{"compound": "Ba2Pt4AgGa3", "space_group": "P-4m2", "method": "r2SCAN", "volume-normalised absorption cross-section of a small spherical particle in water over 400–700 nm [μm²/μm³]": 23, "volume-normalised absorption cross-section of a small spherical particle in water over 700–1350 nm [μm²/μm³]": 6.8}
{"compound": "Yb₂O₂Se", "space_group": "P3̄m1", "method": "r2SCAN", "volume-normalised absorption cross-section of a small spherical particle in water over 400–700 nm [μm²/μm³]": 3.5, "volume-normalised absorption cross-section of a small spherical particle in water over 700–1350 nm [μm²/μm³]": 12}